crystal & space group & system & functional & computed widest band gap in the vicinity of the Fermi level [eV] & computed HOMO-LUMO gap [eV] \\
\hline
Sr$_{2}$HfPtO$_{6}$ & C2/m, No. 12 & - & HSE06 & 3.489 & 3.489 \\
Cd$_{3}$Zn$_{5}$S$_{4}$Se$_{4}$ & P3m1, No. 156 & I atom occupying a Se lattice site (site 1 of 4), 1 out of 12 & HSE06 & 1.328 & 0.000 \\